## YF₃ (010), reaction Y* + 3 F* + 2 pyridine(g) → Y vacancy + YF3(py)2(g) (py = pyridine) at a top Y atom (originally bonded to 8 F), 1.66 nm² surface cell
HSE06-D3(BJ)//r2SCAN+rVV10 results
remark: not checked against measurements
energy of the overall reaction per atom removed: 3.46 eV

## Al₂O₃(s) (space group R-3c), etch reaction 1/2 Al2O3(s) + 3 HCl(g) + 2 pyridine(g) → AlCl3(py)2(g) + 1.5 H2O(g) (py = pyridine)
rev-vdW-DF2//r2SCAN+rVV10 results
remark: only r2SCAN+rVV10 has a lab check's verdict
energy of the overall reaction per atom removed: -0.99 eV

## fivefold-coordinated site on ScF₃(100), reaction Sc* + 3 F* + 2 pyridine(g) → Sc vacancy + ScF3(py)2(g) (py = pyridine) at a top Sc atom (originally bonded to 5 F), 1.62 nm² surface cell
ωB97M-V//r2SCAN+rVV10 results
remark: not checked against measurements; the vacancy's form may be peculiar to r2SCAN+rVV10
energy of the overall reaction per atom removed: 2.77 eV

## NiCl₂(s) (space group R-3m), etch reaction NiCl2(s) + 2 CH3SH(g) → Ni(SCH3)2(g) + 2 HCl(g)
ωB97M-V//r2SCAN+rVV10 results
remark: only r2SCAN+rVV10 has a lab check's verdict; another spin state is close in energy
energy of the overall reaction per atom removed: 3.61 eV

## InF₃(s) (space group R-3c), etch reaction InF3(s) + H(Me2amd)(g) → InF2(Me2amd)(g) + HF(g) (Me2amd = N,N'-dimethylacetamidinate)
HSE06-D3(BJ)//r2SCAN+rVV10 results
remark: only r2SCAN+rVV10 has a lab check's verdict
energy of the overall reaction per atom removed: 2.52 eV

## β-ZrF4(100), reaction Zr* + 4 F* + Sn(acac)2(g) → Zr vacancy + ZrF3(acac)(g) + SnF(acac)(g) at a top Zr atom (originally bonded to 6 F), 1.54 nm² cell
ωB97M-V//r2SCAN+rVV10 results
remark: r2SCAN+rVV10 missed its lab check on which materials etch
energy of the overall reaction per atom removed: 3.04 eV

## (110)-oriented rutile TiO₂ with a bare surface, reaction Ti* + 4 Hacac(g) → Ti vacancy holding 4 H + Ti(acac)4(g) at a top Ti atom (originally bonded to 5 O), 1.15 nm² surface cell
rev-vdW-DF2//r2SCAN+rVV10 results
remark: r2SCAN+rVV10 missed its lab check on which materials etch; sensitive to the slab's thickness
energy of the overall reaction per atom removed: -0.74 eV

## bulk Rh (space group Fm-3m), etch reaction Rh(s) + 2 HCl(g) + PMe3(g) → RhCl2(PMe3)(g) + H2(g)
RPBE//r2SCAN+rVV10 results
remark: only r2SCAN+rVV10 has a lab check's verdict
energy of the overall reaction per atom removed: 0.05 eV

## bulk In2O3 (space group Ia-3), etch reaction 1/2 In2O3(s) + 3 Hacac(g) → In(acac)3(g) + 1.5 H2O(g)
RPBE//r2SCAN+rVV10 results
remark: only r2SCAN+rVV10 has a lab check's verdict
energy of the overall reaction per atom removed: -0.19 eV

## LaF₃ (0001), reaction La* + 3 F* + 3 Zn(C2H5)2(g) → La vacancy + La(C2H5)3(g) + 3 ZnF(C2H5)(g) at a top La atom (originally bonded to 9 F), 1.33 nm² surface cell
rev-vdW-DF2//r2SCAN+rVV10 results
remark: r2SCAN+rVV10 missed its lab check on which materials etch
energy of the overall reaction per atom removed: 9.78 eV

## HfF₄ (100), reaction Hf* + 4 F* + 3 CF3COOH(g) → Hf vacancy + HfF(CF3COO)3(g) + 3 HF(g) at a top Hf atom (originally bonded to 6 F), 1.52 nm² surface cell
ωB97M-V//r2SCAN+rVV10 results
remark: r2SCAN+rVV10 missed its lab check on which materials etch
energy of the overall reaction per atom removed: 4.07 eV

## α-AlF3(01-12) with one added AlF3 unit, reaction Al* + 3 F* + 2 CH4(g) → AlF(CH3)2(g) + 2 HF(g) at the added Al atom (originally bonded to 5 F), 1.92 nm² cell
r2SCAN+rVV10 results
remark: this method missed its lab check on which materials etch
energy of the overall reaction per atom removed: 7.31 eV

## fivefold-coordinated site on GaF₃(011̄2), reaction Ga* + 3 F* + 3 HNMe2(g) → Ga vacancy + Ga(NMe2)3(g) + 3 HF(g) at a top Ga atom (originally bonded to 5 F), 2.01 nm² surface cell
RPBE//r2SCAN+rVV10 results
remark: r2SCAN+rVV10 missed its lab check on which materials etch
energy of the overall reaction per atom removed: 4.17 eV

## fluorinated monoclinic ZrO₂(1̄11) surface at a F coverage of 18.0 nm⁻², reaction Zr* + 4 F* + 2 CO(g) → Zr vacancy + ZrF4(CO)2(g) at a top Zr atom (originally bonded to already come out onto the surface, 6.4 Å from its site, and has 6 F), rebuilt surface structure, A_cell = 1.33 nm²
ωB97M-V//r2SCAN+rVV10 results
remark: not checked against measurements; the surface has many rebuilt forms, and lower ones may exist; the surface is metastable, as it has a lower form
energy of the overall reaction per atom removed: 1.99 eV

## HfF₄(s) (space group C2/c), etch reaction HfF4(s) + PMe3(g) → HfF4(PMe3)(g)
ωB97M-V//r2SCAN+rVV10 results
remark: only r2SCAN+rVV10 has a lab check's verdict
energy of the overall reaction per atom removed: 1.84 eV

## MgCl2(10-14), reaction Mg* + 2 Cl* + 2 HCOOH(g) → Mg vacancy + Mg(HCOO)2(g) + 2 HCl(g) at a top Mg atom (originally bonded to 5 Cl), 1.56 nm² cell
rev-vdW-DF2//r2SCAN+rVV10 results
remark: r2SCAN+rVV10 missed its lab check on which materials etch
energy of the overall reaction per atom removed: 2.62 eV